Pb₂Sn₂SSe₃ (No. 12) by GGA-PBEsol => volume 26.6 Å³ per atom
BiNbO₄ (No. 36) by HLE17 (remark: doubtful) => electron effective mass 1.08 electron masses
La₂YRhPd₂Sn₃, (010) thin film, about 13 Å thick ({10-10} on the underlying hexagonal axes) by HSE => density of states within about 0.2 eV of the Fermi level 0.363 states/eV per atom
MgMnPd₁₄ (No. 123), neutral vacancy on the palladium sublattice (VPd) (site 5 of 5), 32-atom cell, from the pure elements by r2SCAN+rVV10 (remark: doubtful: it includes the strain energy of another functional's geometry) => formation energy 1.62 eV
LaFeGe₃ (No. 107), (100) face, 8.6 Å film by r²SCAN => density of states within about 0.2 eV of the Fermi level 0.419 states/eV per atom, spin polarisation near the Fermi level -46.37 %, largest spin moment on one atom 2.554 μB
LiSr₄Bi₃O₁₂ (No. 229) by r²SCAN => volume 14.6 Å³ per atom
Ba₃Sr₄ (No. 139), (101) face, 14.2 Å film by r2SCAN+D4 => density of states within about 0.2 eV of the Fermi level 1.458 states/eV per atom
TaPt (No. 51), iron at the platinum position (FePt), 1 in 16 by r²SCAN => density of states within about 0.4 eV of the Fermi level 0.725 states/eV per atom
Rb₂TaF₂Br₄ (No. 12) by HSE => calculated band gap 0.00 eV
MgCd₂Se₃ (No. 44) by HSE => calculated band gap 2.13 eV
Ba₂Cu₃VS₆ (No. 15), chlorine at the sulfur position (Cl_S) (4-fold site), 1 in 12 by GGA-PBEsol => substitution energy 0.60 eV
SnPb₃Se₂Te₂ (No. 42) by r²SCAN => energy of mixing from Pb2SeTe and Sn2SeTe in the Pmm2 structure -0.783 meV/atom
TiCuSb (No. 139), (100) face, 11.6 Å film by GGA-PBEsol => surface energy 1.38 J/m²
Ti₅SiCN₃ (No. 44) by HSE => volume 10.7 Å³ per atom
Hf₂PtSe₃Te₃, freestanding sheet by GGA-PBEsol => calculated widest gap near the Fermi level 0.336 eV, calculated gap between filled and empty levels 0.336 eV
TaRh (No. 10) by GGA-PBEsol => formation energy -0.46 eV per atom
CsHg₂GaSe₄ (No. 23), (100) face, 13.3 Å film by DFT-LDA => ionization energy 5.21 eV
La₄Zn₄Si₃Ge (No. 5) by r²SCAN => formation energy -0.71 eV per atom
KGeH3 (P21/m) by optB86b-vdW => calculated smallest direct gap 2.434 eV
Nb4B2SnAs (P-6m2), (11-20) surface, 5.0 Å film by r2SCAN+SOC => density of states within about 0.2 eV of the Fermi level 0.486 states/eV per atom
LaPdAuGe₂ (No. 129), (100) face, 8.8 Å film by HSE12 => work function 4.11 eV
Ta₂PtPd₄ (No. 12), (100) face, 8.9 Å film by HSEsol+SOC => work function 4.67 eV
Heusler TiCu₂Al, hafnium at the titanium position (HfTi), 1 in 8 by HSE => density of states within about 0.4 eV of the Fermi level 0.326 states/eV per atom
Hf3S4Te2 (P-3m1), neutral Te-on-Hf antisite (3-fold site), 36-atom cell, from the pure elements by r2SCAN+D3(BJ) => formation energy 4.68 eV
Nb3W2Mo4 (P-3m1), V substituting for Mo (next to 4 Nb and 4 W), 1 in 16 by PET-OMAD-S (machine-learned potential) => substitution energy 0.06 eV
K₂SrCd₂O₄ (No. 12) by HSE => calculated smallest direct gap 2.738 eV
Sr2CeO4 (Pbam), (010) surface, 15.4 Å film by GGA-PBEsol => surface energy 0.88 J/m²
WMn₂Si (No. 225), (110) face, 4.1 Å film by GGA-PBEsol => mean distance to the nearest neighbour 2.397 Å, distance between the film's outermost nuclei 2.156 Å, shortest distance between two atoms 2.380 Å
MgIr2In (Fm-3m), (110) surface, 11.1 Å film by HSE (remark: doubtful: it includes the strain energy of another functional's geometry) => surface energy 1.88 J/m²
Pt₂Ni₅ (No. 139) by r²SCAN (remark: doubtful: it includes the strain energy of another functional's geometry) => formation energy 0.00 eV per atom
Sr₂Pd₅P₂ (No. 123), neutral vacancy on the phosphorus sublattice (VP), 36-atom cell, from the pure elements by r2SCAN+D3(BJ)-ATM => formation energy 1.86 eV
BaCu₂P₂ (No. 129), (100) face, 6.3 Å film by r2SCAN+D3(BJ) => calculated band gap 0.00 eV